Q: What does RPBE give for InBAlN₃ (P2₁) (remark: doubtful: it includes the strain energy of another functional's geometry)?
A: The E_form is -0.44 eV/atom.

Q: What does vdW-DF-C09 give for ReSTe (P6̄m2) (remark: doubtful: it includes the strain energy of another functional's geometry)?
A: The E_form is -0.11 eV/atom.

Q: What does PET-OMat-S (machine-learned potential) give for HfSiC2 (P63mc)?
A: The E_form is -0.03 eV/atom.

Task: estimate the revPBE result for Pb2ZrHfO6 (Cm) (remark: doubtful: it includes the strain energy of another functional's geometry).
Answer: E_form -2.35 eV/atom

Task: estimate the LDA result for CaPbZr2O6 (Pmm2) (remark: doubtful: it includes the strain energy of another functional's geometry).
Answer: E_form -3.15 eV/atom

Task: estimate the r²SCAN result for ZrVMn (Imma) (remark: doubtful: it includes the strain energy of another functional's geometry).
Answer: E_form -0.03 eV/atom

Q: What does PW91 give for ZrFeP (P6̄2m) (remark: doubtful: it includes the strain energy of another functional's geometry)?
A: The E_form is -1.04 eV/atom.

Task: estimate the PET-OMAD-S (machine-learned potential) result for InVC₂ (P6₃mc).
Answer: E_form 0.66 eV/atom

Task: estimate the PBE result for Cu2InAlO4 (P-3m1).
Answer: E_form -1.48 eV/atom

Task: estimate the r²SCAN result for NbWMo₂S₈ (P3m1) (remark: doubtful: it includes the strain energy of another functional's geometry).
Answer: E_form -1.02 eV/atom

Task: estimate the LDA result for Na₂FBr (P4/mmm).
Answer: E_form -2.24 eV/atom

Q: What does PET-OMat-S (machine-learned potential) give for Ga2AlAsSb2 (Imm2)?
A: The E_form is -0.21 eV/atom.

Task: estimate the MACE-MPA-0 (machine-learned potential) result for Pb₃Ge₂Si (P3m1).
Answer: E_form 0.32 eV/atom

Q: What does PBEsol give for NbP (I41md)?
A: The E_form is -1.11 eV/atom.

Task: estimate the LAK result for ordered BaHf₀.₅Zr₀.₅O₃ (P4/mmm).
Answer: E_form -3.72 eV/atom

Q: What does PET-OMat-S (machine-learned potential) give for Hg₆SSe₂Te₃ (P3m1)?
A: The E_form is -0.14 eV/atom.

Q: What does PBEsol give for Mn₂Rh₃Au₃ (P4̄m2)?
A: The E_form is -0.02 eV/atom.

Task: estimate the LDA result for ordered InTe₀.₅S₀.₅ (Fmmm) (remark: doubtful: it includes the strain energy of another functional's geometry).
Answer: E_form -0.38 eV/atom

Task: estimate the WC result for YAlO₃ (R32) (remark: doubtful: it includes the strain energy of another functional's geometry).
Answer: E_form -3.18 eV/atom
Experiment gives YAlO3 (perovskite, Pnma) a formation enthalpy of -1813.4 kJ/mol (298 K).

Task: estimate the SCAN result for InGaPSb (Pmm2) (remark: doubtful: it includes the strain energy of another functional's geometry).
Answer: E_form -0.19 eV/atom

Task: estimate the r²SCAN result for Ir₂Cu (I4/mcm) (remark: doubtful: it includes the strain energy of another functional's geometry).
Answer: E_form 0.40 eV/atom

Q: What does PET-OMat-S (machine-learned potential) give for Li₄BiH₄ (I4/m) (remark: doubtful: it relaxed to a cell whose proportions differ from the given one's by over 8%)?
A: The E_form is -0.17 eV/atom.

Q: What does PBE give for PdNiIn₂Sn₄ (P3̄m1)?
A: The E_form is -0.19 eV/atom.

Q: What does vdW-DF2 give for Hf2SnO6 (P-3m1) (remark: doubtful: it includes the strain energy of another functional's geometry)?
A: The E_form is -2.91 eV/atom.